DFT results

Crystal	Symmetry	Method	Energy separation ΔE to the next valence band [eV]
In11Sb3O24	P1	r2SCAN	0.01
RbUO3F	P21/m	r2SCAN	0.13
C9H18B10	P-1, triclinic	r²SCAN+rVV10	0.00
RbSb2S4	P-1	r²SCAN+rVV10	0.46
K2PbRh2O6	C2/m	r2SCAN	0.00
CsRbCdF4	I4mm, tetragonal	r2SCAN	0.01
C30H30N2O16Tm2	P-1	r²SCAN+rVV10	0.01
LiGaCl3	Pnma, orthorhombic	r2SCAN	0.00
Sr2YAg5S6	C2/m, monoclinic	r2SCAN	0.11
CsTb2Ag3Se5	Cmcm	r²SCAN+rVV10	0.06
Ag2HgCl2F2	C2/m, monoclinic	r2SCAN	0.06
lithium hexafluorotantalate	Fm-3m, cubic	r2SCAN	0.00
NbPS6	I41/acd, tetragonal	r²SCAN+rVV10	0.10
C10H8N6	P21, monoclinic	r²SCAN+rVV10	0.00
TlLu(CO3)2	C2/c, monoclinic	r2SCAN	0.00
K3Tl5Br8	R-3m, rhombohedral	r²SCAN+rVV10	1.16
PtH2Cl6	C2/c	r²SCAN+rVV10	0.00
CoVO4	Cmcm, orthorhombic	r²SCAN+U	0.29
C11H14N3O5P	P-1, triclinic	r²SCAN+rVV10	0.07
Cs4TeS	P4/mmm	r²SCAN+rVV10	0.00
CaSe2O5	Pbcn	r2SCAN	0.00
KSr2LaSe4	P2/m	r²SCAN+rVV10	0.00
Ca3Si2As4	C2/c	r2SCAN	0.25
Ba3B6O11(OH)2	Pc, monoclinic	r2SCAN	0.00